At the DFT (PBEsol) level, InGa2Al2As5 (space group R3m) shows an E_f of -0.3 eV atom⁻¹.
At the DFT (PBE) level, the Zn2SSe(10-10) surface (space group P63mc) (10.3-Å-thick slab) shows a theoretical VBM–CBM gap of 1.4 eV.
According to PBE+D3, a neutral H interstitial defect in Ga4TeSe3 (space group P3m1) (32-atom cell, chemical potentials of the pure elements) (remark: doubtful: it includes the strain energy of another functional's geometry) has a defect formation enthalpy ΔH_f of 1.2 eV.
At the WC level, LiAg3 (space group P63/mmc) (+3% biaxial strain in the (0001) plane) shows a near-Fermi-level density of states (DOS, window half-width ≈ 0.4 eV) of 0.296 states/eV per atom.
According to WC, neutral Al on the Ga site (site 1 of 2) in InGaAlAs3 (space group Pm) (24-atom cell, chemical potentials of the pure elements) (remark: doubtful: it includes the strain energy of another functional's geometry) has a defect formation enthalpy ΔH_f of -0.3 eV.
According to DFT (PBEsol), the (110) surface plane of orthorhombic tridymite (SiO2) (space group C2221) (13.1-Å-thick slab) has a CBM depth below vacuum of 4.8 eV. Experimentally, SiO2 (phase not stated) has an electron affinity of 0.9 eV.
At the LDA (VWN) level, spinel MnFe2O4 (space group Fd-3m) (remark: not the ground state) shows a near-Fermi-level density of states (DOS, window half-width ≈ 0.4 eV) of 1.143 states/eV per atom, a spin polarization P close to the Fermi level of -4.68 % and a largest single-site spin moment (m_max) of 3.386 μB. In the lab, it shows an ordered moment of 4.6 μB (spinel, powder, for Mn, 4.2 K, mean over tetrahedral A site, about 81% Mn, rest Fe, neutron diffraction).
At the GFN1-xTB (tight binding) level, P substituting for Ge (site 2 of 2) in R8 Ge (space group R-3) (1 in 32) shows a near-Fermi-level density of states (DOS, window half-width ≈ 0.4 eV) of 0.190 states/eV per atom.